Simulation summary

r²SCAN+rVV10 run on La5Ge3N (space group P63/mcm), (11-22) surface finished: surface energy = 1.02 J/m²
r²SCAN run on Fe11Co5 (space group P4/mmm), (100) surface finished: surface energy = 2.84 J/m²
LDA run on lead germanide PbGe7 (space group P-43m), (110) facet finished: surface energy = 0.89 J/m²
r²SCAN run on cadmium hafnium nitride CdHfN2 (space group P3m1), (10-11) facet (remark: may be polar) finished: surface energy = 1.39 J/m²
r²SCAN+rVV10 run on Ba2BN2Br (10-14) surface (space group R-3m) finished: surface energy = 0.45 J/m²
r²SCAN+rVV10 run on Cs2TaNiS4 (space group C2/c), (100) surface finished: surface energy = 0.24 J/m²
r²SCAN run on magnesium titanium nitride MgTi4N5 (space group I4/m), (001) facet finished: surface energy = 1.44 J/m²
r²SCAN+rVV10 run on Hg2InBi5 (space group Cm), (111) surface (remark: perhaps lowered by a distortion) finished: surface energy = 0.44 J/m²
r²SCAN run on LaZn11 (space group I41/amd), (321) surface finished: surface energy = 1.18 J/m²
r²SCAN+rVV10 run on Ba2Ge2Te5 (101) surface (space group Pna2_1) finished: surface energy = 0.50 J/m²
r²SCAN run on yttrium indium gallium telluride Y7In8GaTe16 (space group R-3m), (0001) facet (remark: perhaps lowered by a distortion) finished: surface energy = 0.25 J/m²
r²SCAN+rVV10 run on AsTe (311) surface (space group Fm-3m) finished: surface energy = 0.46 J/m²